crystal	symmetry	theory	remark	E<sub>mix</sub> (ref. CrSnO<sub>4</sub> and TiSnO<sub>4</sub>, both Cmmm) [meV per atom]
TiCrSn2O8	Immm	DFT (PBEsol)	doubtful: the cell and its end members may not have kept one structure	19.98